Simulation summary

According to DFT-r2SCAN, AlB4N5 [I-4m2] (5 GPa) has a minimum optical phonon frequency ω_min at the Γ point (imaginary modes negative) of 256.7 cm-1, an isotropic average of the lattice thermal conductivity tensor at room temperature of 261.9 W/(m·K), a basal-plane (⊥ c) lattice thermal conductivity at room temperature of 319.9 W/(m·K) and a direction-averaged lattice contribution to the thermal conductivity at room temperature with every element isotopically pure of 307.4 W/(m·K).
According to DFT-r2SCAN, IrBa2O4 [I4/mmm] (ε_biax = +1% in the (110) plane) has an ε⊥ (normal to the (110) plane) of -0.733 %.
At the r²SCAN+SOC level, Al3AuRu2 [Cmmm] shows a formation energy from the elements of -0.72 eV per atom.
According to DFT-PBEsol, InAg4 [C2/m] has a bulk modulus B of 108 GPa.
At the vdW-DF3-opt2 level, Sc3Br2ClI6 [Cm] (remark: doubtful) shows a hole eff. mass (directional harmonic avg.) of 1.773 m_0.
At the DFT-HSE06 level, PtRhIrTi [Pmmm] (ε_[100] = -1.5%, uniaxial) shows a calculated bandgap of 0.00 eV.
According to DFT-HSE06, KHg2AlS4 [I222] has a calculated bandgap of 2.63 eV.
At the r²SCANh level, Mn2As5P3 [P1] shows a calculated bandgap of 1.04 eV.